DFT results

## SiO2 on top of Si (100), model with a dimer
r2SCAN with HSE06 band edges results
remark: the glass was annealed by switching bonds; this method missed its lab check
hole barrier: 3.46 eV
photoemission threshold: 3.72 eV

## Na2Si2O5 (space group Pbcn), at 300 K
r²SCAN results
lattice thermal conductivity within one 100 nm grain (a): 3.0 W/(m K)
lattice thermal conductivity within one 100 nm grain (b): 3.4 W/(m K)
lattice thermal conductivity within one 100 nm grain (c): 2.3 W/(m K)

## Mg3AuGa (space group C2/m), 197Au Mössbauer spectrum
r²SCAN results
quadrupole splitting (Au): 1.10 mm/s
field gradient Vzz (Au): 9.14 ×10²¹ V/m²
field gradient's asymmetry (Au): 0.92

## InSb (indium(III) antimonide)
revTPSS results
lattice constant a: 6.541 Å
measured: a = 6.479 Å (298 K)